DFT results

When In<sub>3</sub>ClF<sub>2</sub> (R3) (carriers: holes) is calculated with HSE06 with spin-orbit coupling where it matters, averaged at 300 K, the mean hole mass in HSE06 is 0.92 mₑ.
When Cd<sub>3</sub>TeS<sub>2</sub> (Fdd2) is calculated with HSE06 with spin-orbit coupling where it matters, averaged at 300 K, over all directions, the mean hole mass in HSE06 is 0.83 mₑ.